Simulation summary

[r2SCAN meta-GGA] N_O with added H near the a-SiO2/a-InGaZnO4 interface, 6.5 Å deep in a-InGaZnO4, measured from interface 1 (remark: one site in one model; shallow levels aren't counted; the passivant doesn't stay bonded at the defect; includes a wider rearrangement of the stack; a more oxidized form may be more stable): stable charge state q at EF = EV (amorphous InGaZnO4) = 6 e, defect charge state with the Fermi level at the conduction band edge of amorphous InGaZnO4 = 0.00 e